According to GGA-PBEsol, NpH3 [P-3m1] has a magnetization M of 0.0 μB per atom. According to HSE06+D3, C3H3BrO2 [Cmc21] has a calculated band gap E_g of 4.2 eV. At the rev-vdW-DF2 level, WOBr2I2 [P-1] (P-1-type order, 71% pairs of dissimilar atoms) shows a cell volume per atom of 29 Å³ per atom. According to HSE, AgInSn [C2/m] (+1% uniaxial strain along [001]) (remark: doubtful: it relaxed to a cell whose proportions differ from the given one's by over 8%) has a cell volume per atom of 25 Å³ per atom. According to SevenNet-0 (machine-learned potential), InBiS2 [C2/m] (remark: without LO-TO splitting) has a highest-frequency Γ mode without LO–TO splitting of 308 cm^-1. At the GGA-PBEsol level, HfZr2Ni4Ge4 [Immm] shows a heat of formation of -0.8 eV atom⁻¹. At the SCAN+rVV10 level, Li14Mn2O9 [P-3] shows a magnetization M of 0.4 μB per atom. At the r²SCAN level, Ti3MoSe6 [R-3] (cell parameters taken from Zr3MoSe6) shows a calculated band gap E_g of 0.0 eV. At the MACE-MPA-0 (machine-learned potential) level, MnFe2MgN [P4/mmm] (biaxially strained by +1% in the (001) plane) shows a strain energy of 2.268 meV atom⁻¹ and a direction-averaged in-plane stress σ_ip (positive for tension) of 3.037 GPa. At the GGA-PBEsol level, Mg3Hg2SeTe4 [R3m] (+2% biaxial strain in the (0001) plane) shows a cell volume per atom of 33 Å³ per atom. At the MGGAC level, SrCuSF [P4/nmm] shows a median photon energy hν for optical transitions of 7.294 eV. According to DFT-LDA, CdSnMg2Te4 [I-4] has a hole effective mass (harmonic mean over directions) of 0.522 m₀.